Calculated properties

Within BEEF-vdW on rev-vdW-DF2 geometries, an ordered monolayer of the amine C8H19N (R-NH2 → RNH2*, R = octyl) on bare Cu(111) (3.64 molecules per nm², 1 per cell) (remark: this kind of calculation missed its lab check; such changes were mostly too negative) is found to have a change in work function on coating of -2.36 eV. An ordered monolayer of the phosphonic acid C10H6F17O3P (R-PO(OH)2 → RPO3H* + H*, R = 1H,1H,2H,2H-perfluorodecyl, H* on a surface anion) on pristine α-Al2O3(0001) (1-molecule cell, 2.56 molecules/nm²) was studied in BEEF-vdW on rev-vdW-DF2 geometries (remark: this kind of calculation missed its lab check; such changes were mostly too negative; protons moved, so the layer isn't quite the equation's product; includes a rearrangement of the surface), where its change in work function on coating (the step in the vacuum level, with no band bending) equals 1.49 eV. An ordered monolayer of the phosphonic acid C10H6F17O3P (R-PO(OH)2 → RPO3* + H2, R = 1H,1H,2H,2H-perfluorodecyl) on clean Mo(110) (1-molecule cell, 3.58 molecules/nm²) was studied in rev-vdW-DF2 (remark: this kind of calculation missed its lab check; such changes were mostly too negative), where its change in work function on coating equals -0.14 eV. Within r2SCAN+rVV10 on rev-vdW-DF2 geometries, an ordered monolayer of the phosphonic acid C12H24F3O3P (R-PO(OH)2 → RPO3H* + ½ H2, R = 12,12,12-trifluorododecyl) on bare Ru(0001) (3.97 molecules per nm², 1 per cell) (remark: this kind of calculation missed its lab check; such changes were mostly too negative) is found to have a change in work function on coating of -1.48 eV.